Simulation summary

We ran DFT-HSE06 on Se on F's site in rutile MgF2 (P42/mnm) and found that its shortest Se–Mg separation, defect charge -1 is 2.35 Å and its Se dopant offset from the lattice site at q = -1 is 0.73 Å.